DFT results

We ran r2SCAN+rVV10 on the ligand transfer F* + SiCl2(CH3)2 → Cl* + SiFCl(CH3)2, which hands Cl to a top Ga atom (originally bonded to 5 F) on GaF₃ (amorphous) (1.39 nm^2 surface supercell) (remark: one site of one small amorphous model) and found that its Cl-Ga separation at the saddle point (bond formed in the reaction) is 2.20 Å, its Si-F separation at the saddle point (bond formed in the reaction) is 1.86 Å, its silicon-chlorine distance in the transition-state geometry, for the bond that breaks is 2.57 Å, its fluorine-gallium distance in the transition-state geometry, for the bond that breaks is 1.92 Å and its lower bound on the barrier's imaginary frequency along the reaction coordinate at the transition state is 109 cm-1.